{"compound": "amorphous mixed oxide of indium, gallium and zinc in the atomic proportions 2:1:1", "system": "O atom (neighbours Zn at 2.00 Å (which has 3 O), In at 2.06 Å (5 O), In at 2.11 Å (5 O); 2.92 Å from the defect) at an O vacancy (charge 0; the missing O was bonded to 3 In and 1 Zn; nearest metals Zn at 1.8 Å, In at 1.9 Å, In at 2.1 Å, In at 2.2 Å and In at 3.6 Å)", "method": "DFT (r2SCAN)", "remark": "not checked against measurements; a learned potential made the glass; includes a lasting rearrangement of the glass; with the core hole its sign may differ", "ΔEB(O 1s, initial state) with respect to the pristine-film O average [eV]": -0.38, "defect-induced initial-state shift in the O 1s binding energy of the same atom [eV]": -0.76}
{"compound": "amorphous mixed oxide of indium, gallium and zinc in the atomic proportions 1:1:2", "system": "O atom (bonded to 3 In and 1 Zn; 3.75 Å from the defect) at an O vacancy (charge 0; the missing O was bonded to 1 In and 2 Zn; nearest metals In at 1.8 Å, Zn at 1.8 Å, Zn at 2.2 Å, Zn at 2.8 Å and In at 3.4 Å)", "method": "DFT (r2SCAN)", "remark": "not checked against measurements; a learned potential made the glass; with the core hole its sign may differ", "ΔEB(O 1s, initial state) with respect to the pristine-film O average [eV]": -0.01, "defect-induced initial-state shift in the O 1s binding energy of the same atom [eV]": -0.13}
{"compound": "amorphous mixed oxide of indium, gallium and zinc in the atomic proportions 2:1:3", "system": "O atom (bonded to 2 In, 1 Ga and 1 Zn; to 3 In and 1 Ga without the defect; 2.75 Å from the defect) at interstitial H (charge -1; as a hydroxyl; nearest metals Zn at 2.4 Å, Ga at 2.5 Å, In at 2.7 Å, In at 2.7 Å and In at 2.7 Å)", "method": "DFT (r2SCAN)", "remark": "not checked against measurements; a learned potential made the glass; metals trap two of the electrons, and in HSE06 such forms are almost never as stable as charge +1; includes a lasting rearrangement of the glass; without the cell's charged background, about 0.2 eV higher per unit of positive charge; with the core hole its sign may differ", "ΔEB(O 1s, initial state) with respect to the pristine-film O average [eV]": -0.53, "defect-induced initial-state shift in the O 1s binding energy of the same atom [eV]": -0.31}
{"compound": "amorphous InGaZnO4", "system": "O atom (bonded to 1 In, 1 Ga and 2 Zn; 3.94 Å from the defect) at an O vacancy (charge 0; the missing O was bonded to 1 In, 1 Ga and 2 Zn; nearest metals Ga at 1.7 Å, Zn at 1.8 Å, Zn at 2.3 Å, In at 2.4 Å and Zn at 3.2 Å)", "method": "DFT (r2SCAN)", "remark": "not checked against measurements; a learned potential made the glass; with the core hole its sign may differ", "ΔEB(O 1s, initial state) with respect to the pristine-film O average [eV]": -0.23, "defect-induced initial-state shift in the O 1s binding energy of the same atom [eV]": -0.10}
{"compound": "amorphous mixed oxide of indium, gallium and zinc in the atomic proportions 1:2:1", "system": "O atom (neighbours Zn at 1.96 Å (which has 4 O), In at 2.10 Å (5 O), Ga at 2.14 Å (5 O), In at 2.16 Å (6 O)), quenched sample no. 2, free of defects", "method": "DFT (r2SCAN)", "remark": "not checked against measurements; a learned potential made the glass", "ΔEB(O 1s, initial state) with respect to the pristine-film O average [eV]": 0.01}
{"compound": "amorphous-phase Ga2O3", "system": "O atom (neighbours Ga at 1.87 Å (which has 3 O), Ga at 1.87 Å (4 O), Ga at 1.94 Å (5 O); 2.42 Å from the defect) at an O vacancy (charge 0; the missing O was bonded to 3 Ga; nearest metals Ga at 1.3 Å, Ga at 1.7 Å, Ga at 3.0 Å, Ga at 3.2 Å and Ga at 3.3 Å)", "method": "DFT (r2SCAN)", "remark": "not checked against measurements; a learned potential made the glass; includes a lasting rearrangement of the glass; with the core hole its sign may differ", "ΔEB(O 1s, initial state) with respect to the pristine-film O average [eV]": 0.66, "defect-induced initial-state shift in the O 1s binding energy of the same atom [eV]": 0.70}
{"compound": "amorphous mixed oxide of indium, gallium and zinc in the atomic proportions 4:2:3", "system": "O atom (bonded to 1 In and 2 Zn; 3.04 Å from the defect) at an O vacancy holding two H (charge 0; as two H on metals; the missing O was bonded to 3 In and 1 Zn; nearest metals Zn at 2.1 Å, In at 2.2 Å, In at 2.3 Å, In at 2.5 Å and Zn at 3.1 Å)", "method": "DFT (r2SCAN)", "remark": "not checked against measurements; a learned potential made the glass; with the core hole its sign may differ", "ΔEB(O 1s, initial state) with respect to the pristine-film O average [eV]": -0.58, "defect-induced initial-state shift in the O 1s binding energy of the same atom [eV]": 0.01}
{"compound": "amorphous In-Ga-Zn oxide (In:Ga:Zn = 5:1:3)", "system": "O atom (bonded to 1 In, 1 Ga and 2 Zn; 2.67 Å from the defect) at interstitial H (charge -1; as a hydroxyl; nearest metals Ga at 2.4 Å, In at 2.4 Å, In at 2.7 Å, Ga at 2.9 Å and In at 2.9 Å)", "method": "DFT (r2SCAN)", "remark": "not checked against measurements; a learned potential made the glass; the structure isn't a minimum in HSE06; metals trap two of the electrons, and in HSE06 such forms are almost never as stable as charge +1; includes a lasting rearrangement of the glass; without the cell's charged background, about 0.2 eV higher per unit of positive charge; with the core hole its sign may differ", "ΔEB(O 1s, initial state) with respect to the pristine-film O average [eV]": 0.81, "defect-induced initial-state shift in the O 1s binding energy of the same atom [eV]": -0.11}